LaRuIn₄ (Pmma, #51) by r²SCAN -> average interband contribution to Im(ε) in the 800–2500 nm range 26
Ba2FeRuO6 (Fm-3m) by r2SCAN+U -> shear modulus 89.3 GPa, tensile modulus 226 GPa, Poisson ratio 0.27, calculated density 6.78 g/cm³, bulk modulus 162 GPa, elastic anisotropy index Aᵁ 0.26
Ba₃Zn₅In₂O₁₁ (F-43m, #216) by r²SCAN -> bulk modulus B0 113 GPa
Rb2KNpO5 (Immm) by r2SCAN shifted to the HSE06 gap -> refractive index along the a axis at 589 nm 1.88, refractive index for 589 nm light polarised parallel to the b-axis 1.88, refractive index along the c axis at 589 nm 1.90
Sr3O2(SO4) (Cmc21) by HSE -> calculated energy gap 3.96 eV
RbYGeSe₃ (P2₁/m, #11) by r2SCAN+rVV10 shifted to the HSE06 gap -> index of refraction at 589 nm for light polarized 25° from the c-axis 2.53, refractive index at 589 nm for light polarized at 45° to a 2.64, refractive index for 589 nm light polarised parallel to the b-axis 3.93
SrPdPtGe₂ (P4/nmm, #129) by r²SCAN -> abs. cross section per particle volume (small sphere in water, 400–700 nm) 32 μm²/μm³, abs. cross section per particle volume (small sphere in water, 700–1350 nm) 4.4 μm²/μm³
Au2Bi3 (P21/m) by r2SCAN+rVV10 -> 5d orbital population per Au atom (occupied states) 9.6, EF-referenced center of mass of the occupied Au 5d partial DOS -5.01 eV, 6s orbital population per Bi atom (occupied states) 1.9, EF-referenced center of mass of the occupied Bi 6s partial DOS -11.04 eV, 6p orbital population per Bi atom (occupied states) 3.2, EF-referenced center of mass of the occupied Bi 6p partial DOS -3.03 eV
Sc₆Sb₅As (C2/m, #12) by r²SCAN -> real dielectric function ε1(633 nm) 8.1, absorptive part ε2 of the complex permittivity for 633 nm light 16
Bi₂OF₄ (C2/c, #15) by r²SCAN -> NN Bi–O separation 2.26 Å, NN Bi–F separation 2.29 Å
K₃H₂I (P-3m1, #164) by r2SCAN+rVV10 shifted to the HSE06 gap -> ordinary index no at 589 nm (E ⊥ c) 1.71, refractive index along the c axis at 589 nm 1.74
alpha-Li₇VN₄ by HSE -> calculated energy gap 3.47 eV
C₂₂H₄₀N₁₀O₈ (P-1, #2) by HSE -> calculated smallest direct gap 4.91 eV, calculated energy gap including spin-orbit interaction 4.91 eV
Sc2RuZn2 (I4/mmm) by r²SCAN -> calculated energy gap 0.00 eV
CaY₂SnC (P4/mmm, #123) by r²SCAN -> abs. cross section per particle volume (small sphere in water, 400–700 nm) 12 μm²/μm³, abs. cross section per particle volume (small sphere in water, 700–1350 nm) 4.6 μm²/μm³
LiCuGeF₆ (P-31c, #163) by r²SCAN -> me* (∥ ab) 0.60 m₀, effective electron mass in the c direction 0.58 m₀